## CH3/CoAl(110), Al/Co-terminated surface, lateral cell area: 0.91 nm²
RPBE//rev-vdW-DF2 results
remark: not checked against measurements; a forced packing, past saturation
mean adsorption energy per adsorbate (negative if bound) (13.2 per nm²): -0.41 eV

## HfZrO4 in Pc, Ga on Hf's site next to a vacancy of O, an ordered alloy, in its lowest form at each charge
DFT-r2SCAN results
remark: not checked against measurements
lowest principal value of the elastic dipole (positive if it expands the crystal) (charge +1, Fermi level at the valence band top): -7.6 eV
middle principal value of the elastic dipole (positive if it expands the crystal) (charge +1, Fermi level at the valence band top): -3.4 eV
highest principal value of the elastic dipole (positive if it expands the crystal) (charge +1, Fermi level at the valence band top): -1.5 eV

## free pair of neutral calcium and cadmium atoms, collision: head-on, energy: CM frame, electronic state: lowest found
scalar-relativistic PBE0 results
remark: not checked against measurements
distance of closest approach (at 1 eV): 2.591 Å
distance of closest approach (at 3 eV): 2.197 Å
distance of closest approach (at 10 eV): 1.757 Å
distance of closest approach (at 30 eV): 1.410 Å
distance of closest approach (at 100 eV): 1.083 Å
distance of closest approach (at 300 eV): 0.825 Å

## the N-terminated rock-salt TiN(111) / hcp Ru(0001) junction, listed from the bottom up, matched at 7:9 surface cells, strained by up to 1.2%, each crystal's close-packed rows turned from the last one's by 19°
DFT-PBEsol results
remark: the same calculation in r2SCAN missed its lab check; an idealized interface
work of adhesion (between the lower TiN and the upper Ru): 3.19 J/m²

## surface dissociation step SiCl3CH2CHCH2* + * → SiCl2CH2CHCH2* + Cl* on Ni/Si-terminated NiSi(111)
harmonic transition-state theory on RPBE//rev-vdW-DF2 results
log10 of the forward rate constant in s⁻¹ (200 °C): 0.5
log10 of the forward rate constant in s⁻¹ (300 °C): 2.5
log10 of the forward rate constant in s⁻¹ (400 °C): 4.0
log10 of the backward rate constant in s⁻¹ (300 °C, per site at unit coverages): -5.3
log10 of the reaction probability per collision from the gas (300 °C): -12.2

## a-SiO2 on a-InGaZnO4, O atom (bonded to 1 Si at 1.67 Å, 1 Ga at 1.87 Å and 1 In at 2.45 Å; at the interface) in a stack
r2SCAN ΔSCF on HSE06 geometries results
remark: atoms' shifts narrowly missed their lab check; one small model of the interface
core-level O 1s binding-energy shift (relative to the mean line inside the amorphous InGaZnO4): 1.44 eV

## Si–O bond cleavage in Si(OH)3-OGa(OH)2(H2O) (gallium silicate cluster model) by HF2⁻ in aqueous solution, associative attack at 1 molar etchant, with 3 more water molecules included explicitly
PBE0-D3(BJ)/SMD//B3LYP-D4 results
remark: this method missed its lab check; the change with temperature is unreliable; the metal has fewer neighbors than in many solids, so may react far more easily than its film; the metal may hold too few waters; forms with a further bridge, which can be much lower, were left out
log10 of the Eyring rate per bond in s⁻¹ (80 °C, 1 mol/L of etchant): 5.7

## tetragonal TiSrO3, F_O, charge +1, on the O site with 2 Ti at 1.96 Å and 4 Sr at 2.67 to 2.85 Å
DFT-r2SCAN results
remark: such values missed their lab check
initial-state O 1s binding-energy shift from the perfect crystal (mean over 8 atoms 2.7 Å from the defect's centre): 0.04 eV
initial-state O 1s binding-energy shift from the perfect crystal (one atom 3.7 Å from the defect's centre): 0.08 eV
initial-state O 1s binding-energy shift from the perfect crystal (mean over 2 atoms 3.9 Å from the defect's centre): 0.43 eV
initial-state O 1s binding-energy shift from the perfect crystal (one atom 5.5 Å from the defect's centre): 0.15 eV

## GaAs(100)-(2×2), ending in As-S pairs, surface S atom (bonded to As and 2 Ga; 0.4 Å below the surface's top heavy atom; one of 4 alike)
PBEsol ΔSCF on r2SCAN+rVV10 geometries results
remark: its lab check passed, but had no case like this
core-level S 2p3/2 binding energy (from the vacuum level, calibrated to one measured line): 167.04 eV

## gas-phase dissociative ionization e⁻ + Ru(dmae)2 → Ru(dmae)⁺ + dmae + 2 e⁻, dmae: 2-dimethylaminoethoxo
PBE0-D3(BJ)//ωB97X-D3(BJ) results
remark: not checked against measurements; a ground state's spin is unsure
thermochemical threshold energy at 0 K: 10.55 eV

## SiFCl + Br⁻ channel of DEA to gaseous SiFClBr
ωB97M-V//ωB97X-D3(BJ) results
remark: not checked against measurements
thermochemical threshold energy at 0 K: -1.40 eV

## alpha-AuTi
r2SCAN + Boltzmann transport with electron-phonon scattering results
remark: this method missed its lab check on Hall coefficients for a constant mean free path; so anisotropic that a polycrystal's value can lie far from the mean
ordinary weak-field Hall coefficient at 295 K (negative if electron-like) (field along a): 1.19 ×10⁻¹⁰ m³/C
ordinary weak-field Hall coefficient at 295 K (negative if electron-like) (field along c): 1.24 ×10⁻¹⁰ m³/C
ordinary weak-field Hall coefficient at 295 K (negative if electron-like) (averaged over directions): 1.21 ×10⁻¹⁰ m³/C
phonon-limited Hall mobility at 295 K (from the means over directions): 7.6 cm²/(V s)

## Pt in Fm-3m, free-standing 0.98 nm diameter [110] nanowire, 14 atoms per repeat
RPBE on rescaled PBEsol geometries results
remark: this method missed its lab check on elements' work functions
work function: 5.35 eV

## amorphous In-Ga-Zn oxide (In:Ga:Zn = 2:1:1), O atom (bonded to 1 In, 1 Ga and 1 Zn; 2.77 Å from the defect) at an O vacancy holding one H (charge +1; as H on metal; the missing O was bonded to 1 In and 2 Ga; nearest metals In at 1.9 Å, Ga at 2.4 Å, Ga at 2.7 Å, Zn at 3.2 Å and Zn at 3.3 Å)
DFT-r2SCAN results
remark: such values missed their lab check; a learned potential made the glass
quadrupole coupling C_Q of ¹⁷O: 5.12 MHz
field-gradient asymmetry η: 0.65

## HCOOH* → COOH* + H* on Rh(111) precovered with 6.0 Cl/nm², lateral cell area: 1.01 nm²
harmonic transition-state theory on optB88-vdW//rev-vdW-DF2 results
remark: the same calculation in rev-vdW-DF2 missed its lab check on clean surfaces' barriers; any barrier to entering the layer is left out
log10 of the reaction probability per collision from the gas (300 °C, if the layer doesn't block it): -2.7

## wurtzite ZnO with Sr on 8.33% of the cation sites, stress-free, one quasi-random Zn44Sr4O48 cell
HSE06 on r2SCAN+rVV10 geometries results
remark: this method missed its lab check
calculated band gap (counting any defect levels): 2.71 eV

## gaseous SiCpH2, name: (cyclopentadienyl)dihydridosilicon
binary-encounter-Bethe (BEB) theory on Hartree-Fock orbitals with an ωB97M-V threshold results
remark: not checked against measurements
total electron-impact ionization cross section at 50 eV: 14.5 Å²
total electron-impact ionization cross section at 70 eV: 15.0 Å²
total electron-impact ionization cross section at 100 eV: 14.4 Å²
total electron-impact ionization cross section at 200 eV: 11.1 Å²
total electron-impact ionization cross section at 500 eV: 6.39 Å²
total electron-impact ionization cross section at 1000 eV: 3.84 Å²

## clean TiN(100), N atom (bonded to 2 C and Ta, and to Ti of the surface; one of 3 alike) of intact adsorbed Ta(NMe2)5, θ = 0.86 nm⁻²
RPBE ΔSCF on r2SCAN+rVV10 geometries results
remark: not checked against measurements
core-level N 1s binding-energy shift (relative to N bonded to 2 C and Ta in gaseous Ta(NMe2)5, 1.44, 1.45 and 2.03 Å from its heavy neighbours, after adding the adsorbate-free surface's work function): -1.21 eV

## hydroxylated m-ZrO2(-111), bridging OH coverage 4.5 nm⁻², MoO2Br2 adsorbed, slab cell with a surface area of 1.33 nm²
optB88-vdW//r2SCAN+rVV10 results
remark: not checked against measurements; includes a rearrangement of the surface; the adsorbed molecule has a nearly broken bond
molecular adsorption energy (negative if bound): -2.36 eV

## amorphous SiBCN (hydrogen content 8 at.%, cell composition Si₂₈B₂₄N₅₄C₈H₁₀), reaction Si-C + HF → Si-F + H-C of one molecule with one Si-C bond, at one 1.98 Å bond picked for a low transition state, with the attacked Si bonded to 3 N and 1 C, and the leaving C to 1 B and 3 Si at angles of 97°, 102° and 136° to the bond
r2SCAN+rVV10 results
remark: this method missed its lab check on reaction energies; the glass is a bond-switching model; other bonds change too; this glass's gap and easiest reactions may be those of defects; the molecule splits at another bond first
reaction energy (from the free gas and the empty glass, negative if favourable): 1.08 eV

## Si-doped o-HfO2 (Pca2₁) at 6.25% of the cation sites, with the dopants layered in successive adjacent cation planes perpendicular to b, uniform switching with interconversion of polar and spacer layers, Hf30Si2O64 supercell, no external stress
DFT-r2SCAN results
remark: the same calculation in r2SCAN+rVV10 missed its lab check; real films switch at far lower fields
intrinsic coercive field from the path's steepest slope (forward): 3.8 MV/cm
intrinsic coercive field from the path's steepest slope (backward): 3.5 MV/cm

## Mo(NtBu)2(NMe2)2 adsorbed on hydroxylated anatase TiO2(001), with 4.7 terminal OH per nm², coverage 0.39 per nm², intact
r2SCAN+rVV10 results
remark: the real surface's reconstruction is left out
deformation energy of the surface: 1.80 eV
deformation energy of the adsorbate: 1.29 eV
interaction energy of the deformed adsorbate and surface: -5.12 eV
nonlocal dispersion term of the adsorption energy: -1.17 eV

## gaseous HfCl3(OSiMe3)⁺, doublet, cation of: trichloro(trimethylsiloxo)hafnium
ωB97X-D3(BJ) results
Hirshfeld spin population on the trimethylsiloxo ligand: 0.99

## the gas-phase dissociative ionization e⁻ + GeCl4(NMe3) → GeCl3(NMe3) + Cl⁺ + 2 e⁻
r2SCAN-D4//ωB97X-D3(BJ) results
remark: not checked against measurements
thermochemical threshold energy at 0 K: 16.14 eV

## β-Si3N4 in P63/m, O on N's site, on the N site with 3 Si neighbours at a mean 1.73 Å, net spin 0 μB at charge +1 and 1 μB at charge 0
HISS + one-dimensional multiphonon theory with HSE06 coupling results
remark: one charge is never the lowest (negative U); one vibration describes it poorly; such values missed their lab check badly, and real capture can be far faster
direct multiphonon capture cross-section at 300 K (hole capture at charge 0): 1.6e-23 cm²

## interstitial N in a stack of orthorhombic Hf0.5Zr0.5O2 between TiN(111) electrodes with 5.6 more O per nm², interface #2, 1.4 Å from the electrode's outermost atomic layer, 6.3×10¹³/cm²
DFT-r2SCAN results
remark: one site in one model; the defect moves or rebonds away from this site; not checked against measurements
formation energy at the electrode's Fermi level (against N2 molecules): -1.41 eV

## TaN in P-6m2, Co on N's site
DFT-r2SCAN results
Bader charge of Co: -0.90 e
magnetic moment of Co: 0.0 μB
relaxation volume: 9.6 Å³
shortest Co-Ta distance: 2.31 Å
shortest Co-N distance: 2.92 Å

## θ-Al2O3 in C2/m, vacancy of O, charge +1, spin 1/2, on the O site with 3 Al at a mean 1.83 Å, about Cs symmetry, nucleus: O with 3 Al at 1.75 to 1.89 Å, 3.18 Å from the atom with the most spin, mean of 2 alike
DFT-HSE06 results
remark: this charge is never the stable one
isotropic ¹⁷O hyperfine coupling a: -10.6 MHz
axial ¹⁷O hyperfine coupling b (A∥ = a + 2b): -2.28 MHz
quadrupole coupling eQVzz/h of ¹⁷O: 2.72 MHz
field-gradient asymmetry η: 0.20
net spin on the atom (in its Voronoi cell): 0.026 electrons
net s spin on the atom (in its PAW sphere): 0.001 electrons

## one Pd atom on free-standing monolayer 1H-WSe2 with one Se vacancy in the upper face
rev-vdW-DF2 on r2SCAN+rVV10 geometries results
remark: not checked against measurements
barrier to pass through the sheet from where it lands (from above): 5.10 eV
barrier to pass through the sheet from where it lands (from below): 2.73 eV

## In2O3 in the amorphous state, In atom (bonded to 5 O; 3.17 Å from the defect) at an O vacancy holding one H (charge -1; as H on metal; the missing O was bonded to 3 In; nearest metals In at 2.1 Å, In at 2.4 Å, In at 2.5 Å, In at 3.2 Å and In at 3.6 Å)
DFT-r2SCAN results
remark: such values missed their lab check, which had only other elements; a learned potential made the glass; it may ionize in a larger cell; metals trap two of the electrons, and in HSE06 such forms are almost never as stable as charge +1; includes a lasting rearrangement of the glass
quadrupole coupling C_Q of ¹¹⁵In: 188 MHz
field-gradient asymmetry η: 0.77

## In-Ga-Zn oxide (amorphous, 1:2:1 metal atomic ratio), O atom (neighbours Ga at 1.86 Å (which has 3 O), Ga at 2.01 Å (5 O), In at 2.14 Å (6 O), Zn at 2.21 Å (5 O); 3.04 Å from the defect) at an O vacancy (charge +1; the missing O was bonded to 1 In, 2 Ga and 1 Zn; nearest metals Ga at 1.8 Å, In at 2.4 Å, Ga at 2.4 Å, Zn at 2.4 Å and Ga at 3.5 Å)
HSE06 on r2SCAN geometries results
remark: a learned potential made the glass; this form is never the stable one in HSE06
net s spin on the atom (in its PAW sphere): 0.005 electrons
net p spin on the atom (in its PAW sphere): 0.054 electrons

## (0001) face of bare ruthenium, ordered monolayer of the alkyne C8H6 (R-C≡CH → RCC* + ½ H2, R = phenyl), 4.54 molecules/nm², 2 per cell
r2SCAN+rVV10 on rev-vdW-DF2 geometries results
remark: not checked against measurements
reaction energy per molecule (from the uncoated surface and the gas, negative if favourable): -3.00 eV
work function of the uncoated surface: 5.16 eV